{"formula": "gamma-TiAl", "sg": "P4/mmm", "xc": "r2SCAN + Boltzmann transport with electron-phonon scattering", "remark": "this method missed its lab check on Hall coefficients for a constant mean free path", "ordinary weak-field Hall coefficient at 295 K (negative if electron-like) (field along a) [×10⁻¹⁰ m³/C]": -1.49, "ordinary weak-field Hall coefficient at 295 K (negative if electron-like) (field along c) [×10⁻¹⁰ m³/C]": -0.275, "ordinary weak-field Hall coefficient at 295 K (negative if electron-like) (averaged over directions) [×10⁻¹⁰ m³/C]": -1.08, "phonon-limited Hall mobility at 295 K (from the means over directions) [cm²/(V s)]": 6.6}
{"formula": "Al(C₂H₅) on the Al/Sc-terminated (111) surface of Al₃Sc", "xc": "rev-vdW-DF2", "shortest bond from adsorbate Al to surface Al [Å]": 2.58, "Al-C bond length within the adsorbate [Å]": 1.98, "C-H bond length within the adsorbate [Å]": 1.10, "C-C bond length within the adsorbate [Å]": 1.54}
{"formula": "pristine W(110)", "case": "reaction Mo(PhEt)2 → C16H19Mo* + H* (by C-H scission; Mo(PhEt)2 = bis(ethylbenzene)molybdenum) at a full inhibitor layer of acetic acid (bound by AcOH → C2H3O2* + ½ H2; 7.4 per nm²), less one molecule per cell,, supercell area of 1.48 nm²", "xc": "rev-vdW-DF2//r2SCAN+rVV10", "remark": "not checked against measurements", "reaction energy (from the separated reactants to the adsorbed products) [eV]": 1.29}
{"formula": "4H-SiC", "sg": "P63mc", "case": "N on C's site next to a vacancy of Si, 4H polytype, charge -1, spin 1, on the hexagonal site of C and the quasi-cubic site of Si, about Cs symmetry", "xc": "r2SCAN on HSE06 geometries", "remark": "such values missed their lab check; not corrected for spin contamination", "zero-field splitting D (spin-spin part only) [MHz]": 2004, "size of the zero-field splitting E (spin-spin part only) [MHz]": 238}
{"formula": "α-AlF₃(011̄2) with an added AlF₃ monomer", "case": "ligand transfer F* + TiCl4 → Cl* + TiFCl3, which hands Cl to the added Al atom (originally bonded to 5 F), cell area 1.92 nm²", "xc": "r2SCAN+rVV10", "zero-point correction to the activation barrier (from the adsorbed state) [eV]": -0.03, "zero-point correction to the transition-state energy (relative to the separated reactants) [eV]": 0.00, "zero-point correction to the adsorption energy before reaction [eV]": 0.04, "zero-point correction to the reaction energy (from the separated reactants to the separated products) [eV]": -0.01}
{"formula": "t-hafnium oxide", "case": "Cr substituting for Hf, growth conditions chosen to minimise the dopant's formation energy, chemical potentials of -4.49 eV (Cr) and -9.07 eV (Hf) referenced to the elements", "xc": "r2SCAN with HSE06 band edges", "remark": "not checked against measurements", "formation energy with Fermi level in mid gap [eV]": 0.65}
{"formula": "reduced-density amorphous InGaZnO₄ (ρ = 4.75 g cm⁻³)", "case": "In atom (bonded to 6 O; to 5 O without the defect; 3.99 Å from the defect) at interstitial H (charge -1; as H on metal; nearest metals Zn at 1.7 Å, In at 2.2 Å, In at 2.2 Å, Ga at 2.9 Å and In at 3.3 Å)", "xc": "DFT (r2SCAN)", "remark": "such values missed their lab check, which had only other elements; a learned potential made the glass; usually not the lowest form at this charge; includes a lasting rearrangement of the glass", "quadrupole coupling C_Q of ¹¹⁵In [MHz]": 284, "field-gradient asymmetry η": 0.34}
{"formula": "W at the Σ5 (310)[001] symmetric tilt grain boundary in fcc Rh", "case": "substituting for Rh 0.6 Å from the boundary plane, one solute atom per 0.91 nm²", "xc": "DFT (r2SCAN)", "remark": "this method missed its lab check", "segregation energy from a substitutional site in bulk Rh (negative if bound) [eV]": 0.24}
{"formula": "cubic iridium", "sg": "#225", "case": "free-standing (100) slab, 2.31 nm thick,, [001] transport, 12 ML slab, 300 K", "xc": "PBEsol + non-self-consistent spin-orbit coupling on rescaled r2SCAN geometries", "remark": "not checked against measurements", "ballistic conductance per width (Fermi level shifted by -0.2 eV) [G₀/nm]": 44.8, "ballistic conductance per width (Fermi level shifted by -0.1 eV) [G₀/nm]": 44.7, "ballistic conductance per width (Fermi level shifted by +0.1 eV) [G₀/nm]": 46.5, "ballistic conductance per width (Fermi level shifted by +0.2 eV) [G₀/nm]": 46.6}
{"formula": "interstitial H at the coincidence interface of B20 CoSi(001) with Ru(0001)", "case": "Γ = 1/0.96 atoms/nm², 5:15 interface supercell, twisted by 11.6°, Ru lattice strained 2.5% and -1.4%", "xc": "DFT (r2SCAN)", "remark": "not checked against measurements; an idealized interface, with no sites tried inside the Ru; the host has moments that may be an artifact; the interface was relaxed in a higher electronic state", "segregation energy from an interstitial site in bulk CoSi (negative if bound) (most stable site) [eV]": -0.75}
{"formula": "pristine Ru(0001) surface", "case": "reaction F* + H* → HF (ligand's removal by adsorbed hydrogen; following HF → F* + H*), surface supercell of 1.01 nm²", "xc": "rev-vdW-DF2//r2SCAN+rVV10", "remark": "not checked against measurements", "reaction energy (to the separated products) [eV]": 0.99, "reaction energy (to the adsorbed products, before desorption) [eV]": 0.78, "desorption energy of the gaseous product [eV]": 0.20}
{"formula": "amorphous In-Ga-Zn oxide (In:Ga:Zn = 1:3:2)", "case": "O atom (bonded to 3 Ga; 2.84 Å from the defect) at an O vacancy holding two H (charge +2; as one H on metal and a hydroxyl; the missing O was bonded to 2 Ga and 1 Zn; nearest metals Ga at 1.9 Å, Ga at 2.0 Å, Zn at 2.9 Å, Ga at 3.3 Å and Ga at 3.3 Å)", "xc": "DFT (r2SCAN)", "remark": "such values missed their lab check; a learned potential made the glass", "quadrupole coupling C_Q of ¹⁷O [MHz]": 5.99, "field-gradient asymmetry η": 0.10}
{"formula": "antipolar orthorhombic (Pbca) HfO2 with In on 12.5% of the cation sites and compensating vacancies on 3.12% of the O sites", "case": "stress-free, one quasi-random Hf28In4O62 cell", "xc": "DFT (LDA)", "remark": "not checked against measurements", "shortest edge of the pseudocubic cell [Å]": 4.990, "middle edge of the pseudocubic cell [Å]": 5.003, "longest edge of the pseudocubic cell [Å]": 5.187}
{"formula": "[Cu(C₂H₈N₂)(OH)(H₂O)₂]⁺ dissolved in water", "case": "square pyramidal, doublet, ligand bound by 2 amine N; ligand, in any protonation state: ethylenediamine", "xc": "ωB97M-V/SMD//B3LYP-D4 with no outer waters", "lowest Wiberg bond order from Cu to the ligand's amine N": 0.22, "highest Wiberg bond order from Cu to the ligand's amine N": 0.25, "Wiberg bond order from Cu to hydroxide": 0.32, "lowest Wiberg bond order from Cu to water": 0.05, "highest Wiberg bond order from Cu to water": 0.14}
{"formula": "aqueous cleavage of the Si-O bond of Si(OH)2(O⁻)-OSiH3 (a cluster model of SiO2 in an alkali) by acid hydrolysis with H3O⁺", "case": "extra explicit waters: 3, etchant: 1 M, mechanism: associative", "xc": "r2SCAN-D4/SMD//B3LYP-D4", "remark": "this method missed its lab check; the change with temperature is unreliable", "log10 of the Eyring rate per bond in s⁻¹ (80 °C, 1 mol/L of etchant)": 2.7, "log10 of the Eyring rate per bond in s⁻¹ (160 °C, 1 mol/L of etchant)": 4.2}
{"formula": "amorphous Si₃N₄ surface with 4.3 NH₂ nm⁻² and 4.3 NH nm⁻²", "case": "reaction N-H* + IMe → N* and (IMe·H)* (IMe = 1,3-dimethylimidazol-2-ylidene), supercell area of 1.16 nm²", "xc": "optB88-vdW//r2SCAN+rVV10", "remark": "not checked against measurements; its edge-sharing tetrahedra may be unusually reactive; one patch of a glass that a learned potential made; the slab has a lower form", "reaction energy (from the separated reactants to the adsorbed products) [eV]": -0.71}
{"formula": "m-HfO₂(010) with TiN(001) top and bottom electrodes", "case": "N atom (bonded to 5 Ti at 2.06 to 2.15 Å and 1 Y at 2.87 Å; bonded to the added Y; in the electrode's outer plane) at Y on Hf's site (2.8 Å into the monoclinic HfO2(010) from the electrode's outer plane) in a stack", "xc": "r2SCAN ΔSCF", "remark": "atoms' shifts narrowly missed their lab check; one small model of the interface; the stack has a lower, rebuilt form", "core-level N 1s binding energy (from the Fermi level, calibrated to one measured line) [eV]": 396.80, "core-level N 1s binding-energy shift (relative to the mean line inside the electrode without the defect) [eV]": -0.23}
{"formula": "w-Ga₀.₇₅Sc₀.₂₅N:Y with Y at 4.17% of cation sites", "case": "fully relaxed, one Ga₃₄Sc₁₂Y₂N₄₈ SQS, uniform switching through the layered hexagonal (P6_3/mmc) structure", "xc": "HSE06 on r2SCAN+rVV10 geometries", "remark": "not checked against measurements", "switching barrier [meV per formula unit]": 251.0}
{"formula": "tetragonal Ti₂Ga₃", "sg": "#83", "case": "structure optimized with r2SCAN", "xc": "hybrid DFT (HSE06)", "ballistic conductance per area (across the (001) plane) [×10¹⁵ S/m²]": 0.383, "ballistic conductance per area (across the (100) plane) [×10¹⁵ S/m²]": 0.509, "ballistic conductance per area (across the (110) plane) [×10¹⁵ S/m²]": 0.510, "ballistic conductance per area (across the (101) plane) [×10¹⁵ S/m²]": 0.450, "ballistic conductance per area (across the (111) plane) [×10¹⁵ S/m²]": 0.467}
{"formula": "monoclinic HZO", "sg": "#7", "case": "Sb substituting for Hf, polar orthorhombic phase, Hf and Zr in alternate (001) planes, charge +1, atom: O with 1 Sb at 1.96 Å, 1 Hf at 2.22 Å and 1 Zr at 2.27 Å, 2.0 Å from the defect", "xc": "r2SCAN ΔSCF", "remark": "such values missed their lab check", "core-level O 1s binding-energy shift (relative to the same site in the perfect crystal) [eV]": 0.73, "core-level O 1s binding-energy shift (relative to the mean over O's sites in the perfect crystal) [eV]": 0.51, "initial-state part of the O 1s shift (relative to the same site in the perfect crystal) [eV]": 0.86, "final-state (screening) part of the O 1s shift (relative to the same site in the perfect crystal) [eV]": -0.13}
{"formula": "bcc Nb/fcc Ir heterointerface with Nb(110) ∥ Ir(111) as the contact planes", "case": "stacking from bottom to top, 5:6 coincidence cell, strain ≤ 0.6%, close-packed rows rotated by 19° from one crystal to the next", "xc": "DFT (r2SCAN)", "remark": "an idealized interface", "interlayer spacing (between the lower Nb and the upper Ir) [Å]": 2.31, "shortest Nb-Ir distance (between the lower Nb and the upper Ir) [Å]": 2.51}
{"formula": "SiH₂I adsorbed on δ-Ni₂Si(100) (b < a < c setting) with Ni termination", "xc": "rev-vdW-DF2", "remark": "a pose with a barely broken bond is lower; some starts fell apart, so it may be short-lived", "net Bader charge on the adsorbate [e]": 0.14, "work function change on adsorption (one adsorbate per 1.05 nm²) [eV]": -0.03, "highest harmonic wavenumber of the adsorbate [cm-1]": 2150}
{"formula": "gas-phase dissociative electron attachment e⁻ + SiF(OMe)2 → SiF(OMe) + OCH3⁻", "xc": "ωB97M-V//ωB97X-D3(BJ)", "remark": "not checked against measurements", "thermochemical threshold energy at 0 K [eV]": 1.11}
{"formula": "insertion reaction SiH₃CH₃ + SiH₂ → CH₃SiH₂SiH₃ in the gas phase", "xc": "ωB97M-V//ωB97X-D3(BJ)", "reaction enthalpy at 298 K [kJ/mol]": -216.4, "Gibbs energy of reaction at 100 °C and 1 bar [kJ/mol]": -164.9, "Gibbs energy of reaction at 200 °C and 1 bar [kJ/mol]": -151.0, "Gibbs energy of reaction at 300 °C and 1 bar [kJ/mol]": -137.2, "Gibbs energy of reaction at 400 °C and 1 bar [kJ/mol]": -123.6}